DFT results

* bare monoclinic WO3(001), ordered monolayer of the thiol C2H6S (R-SH → RS* + H*, R = ethyl, H* on a surface anion), 3.69 molecules per nm², 2 per cell: optB88-vdW on rev-vdW-DF2 geometries (remark: this kind of calculation missed its lab check; such changes were mostly too negative; protons moved, so the layer isn't quite the equation's product) change in work function on coating (the step in the vacuum level, with no band bending) -1.96 eV
* pristine (111) facet of Cu, ordered monolayer of the phosphonic acid C8H19O3P (R-PO(OH)2 → RPO3H* + ½ H2, R = octyl), 3.64 molecules per nm², 1 per cell: BEEF-vdW on rev-vdW-DF2 geometries (remark: this kind of calculation missed its lab check; such changes were mostly too negative) change in work function on coating -0.83 eV
* pristine (110) facet of Mo, ordered monolayer of the thiol C11H24S (R-SH → RS* + ½ H2, R = undecyl), 3.58 molecules per nm², 1 per cell: r²SCAN+rVV10 on rev-vdW-DF2 geometries (remark: this kind of calculation missed its lab check; such changes were mostly too negative) change in work function on coating -1.59 eV
* Al2O3(0001) (α phase, clean surface), ordered monolayer of the carboxylic acid C5H10O2 (R-COOH → RCOO* + H*, R = butyl, H* on a surface anion), 2.56 molecules per nm², 1 per cell: BEEF-vdW on rev-vdW-DF2 geometries (remark: this kind of calculation missed its lab check; such changes were mostly too negative) change in work function on coating (the step in the vacuum level, with no band bending) -0.91 eV
* TiO2 (anatase, (101) surface, no adsorbates), ordered monolayer of the thiol C6H6S (R-SH → RS* + H*, R = phenyl, H* on a surface anion), 3.45 molecules per nm², 2 per cell: r²SCAN+rVV10 on rev-vdW-DF2 geometries (remark: this kind of calculation missed its lab check; such changes were mostly too negative) change in work function on coating (the step in the vacuum level, with no band bending) -0.38 eV
* bare Ru(0001), ordered monolayer of the phosphonic acid C11H25O3P (R-PO(OH)2 → RPO3H* + ½ H2, R = undecyl), 3.97 molecules per nm², 1 per cell: rev-vdW-DF2 (remark: this kind of calculation missed its lab check; such changes were mostly too negative) change in work function on coating -2.51 eV
* (101) face of α-cristobalite (SiO2) bearing 4.9 single silanol groups per square nanometre, ordered monolayer of the silanetriol C12H25F3O3Si (O-H* + R-Si(OH)3 → O-Si(OH)2R* + H2O, R = 12,12,12-trifluorododecyl), 2.45 molecules per nm², 1 per cell: optB88-vdW on rev-vdW-DF2 geometries (remark: this kind of calculation missed its lab check; such changes were mostly too negative; the silanes aren't cross-linked) change in work function on coating (the step in the vacuum level, with no band bending) 0.36 eV
* pristine (110) facet of W, ordered monolayer of the amine C8H19N (R-NH2 → RNH2*, R = octyl), 4.72 molecules per nm², 1 per cell: r²SCAN+rVV10 on rev-vdW-DF2 geometries (remark: this kind of calculation missed its lab check; such changes were mostly too negative) change in work function on coating -3.06 eV
* clean monoclinic HfO2(-111), ordered monolayer of the phosphonic acid C12H11O3P (R-PO(OH)2 → RPO3H* + H*, R = biphenyl-4-yl, H* on a surface anion), 4.58 molecules per nm², 2 per cell: rev-vdW-DF2 (remark: this kind of calculation missed its lab check; such changes were mostly too negative; a proton has passed between the heads, so the equation gives their average form) change in work function on coating (the step in the vacuum level, with no band bending) -1.61 eV
* 4H-SiC(0001), with one OH on each top Si atom, ordered monolayer of the silanetriol C12H28O3Si (O-H* + R-Si(OH)3 → O-Si(OH)2R* + H2O, R = dodecyl), 4.07 molecules per nm², 1 per cell: optB88-vdW on rev-vdW-DF2 geometries (remark: this kind of calculation missed its lab check; on the hexagonally stacked one of this polytype's two terraces; such changes were mostly too negative; the silanes aren't cross-linked) change in work function on coating (the step in the vacuum level, with no band bending) 0.38 eV
* pristine (111) facet of Au, ordered monolayer of the phosphonic acid C4H11O3P (R-PO(OH)2 → RPO3H* + ½ H2, R = butyl), 3.43 molecules per nm², 1 per cell: r²SCAN+rVV10 on rev-vdW-DF2 geometries (remark: this kind of calculation missed its lab check; such changes were mostly too negative; without the herringbone reconstruction) change in work function on coating -0.67 eV
* clean Cu2O(111) surface, ordered monolayer of the phosphonic acid C6H6F9O3P (R-PO(OH)2 → RPO3H* + H*, R = 1H,1H,2H,2H-perfluorohexyl, H* on a surface anion), 3.23 molecules per nm², 1 per cell: r²SCAN+rVV10 on rev-vdW-DF2 geometries (remark: this kind of calculation missed its lab check; such changes were mostly too negative; a non-stoichiometric surface may be more stable; includes a rearrangement of the surface) change in work function on coating (the step in the vacuum level, with no band bending) 0.62 eV
* clean TiN(100) surface, ordered monolayer of the phosphonic acid C4H11O3P (R-PO(OH)2 → RPO3H* + ½ H2, R = butyl), 3.74 molecules per nm², 1 per cell: optB88-vdW on rev-vdW-DF2 geometries (remark: this kind of calculation missed its lab check; such changes were mostly too negative; noisy by about 0.05 eV) change in work function on coating 0.45 eV